crystal  space group  system  functional  remark  highest Γ-point phonon frequency [1/cm]
Ba2 Cl2 Hg1 O2  C2/m  -  DFT-PBEsol  without LO-TO splitting  597
Ge1 O7 Sc2 Si1  Cm  ε_biax = -2.25% in the (001) plane  DFT-r2SCAN  without LO-TO splitting  1116
Ba1 C2 Fe2  I4/mmm  ε_biax = +3% in the (001) plane  DFT-PBEsol  without LO-TO splitting  588
H1 N1 Sr2  P-3m1  -  PET-MAD-S 1.6 (machine-learned potential)  without LO-TO splitting  666
Al6 As5 Sb1  Pmm2  -  DFT-PBEsol  without LO-TO splitting  375
Cs3 H1 O4 S1  P-43m  -  DFT-PBEsol  without LO-TO splitting  1052
S2 Ti1  P4₂/mnm  P = 4 GPa  DFT-PBEsol  without LO-TO splitting  427
Ge1 Sb2 Se4  R-3m  uniaxial strain ∥ [0001]: -0.75%  rVV10  without LO-TO splitting  192
Li1 Pd1 Ti1 Tl1  F-43m  -  BEEF-vdW  without LO-TO splitting  399
Br4 Cl2 Rb2 Ti1  C2/m  -  DFT-r2SCAN  without LO-TO splitting  335
C1 N3 Nb2 Ti2  Pm  -  DFT-PBEsol  without LO-TO splitting  679
Ga1 Nb1 O4  C2/m  ε_biax = +3% in the (010) plane  DFT-PBEsol  without LO-TO splitting  855
CuSiAsTe  R3m  -  DFT (LDA)  without LO-TO splitting  358
Al3 Ga4 N3 Sb4  R3m  -  DFT-r2SCAN  without LO-TO splitting  730
In2 S2 Te1  I4₁md  -  PET-MAD-S 1.6 (machine-learned potential)  without LO-TO splitting  338
α-ThSi2-type LaSi₂  -  -  DFT-PBEsol  without LO-TO splitting  419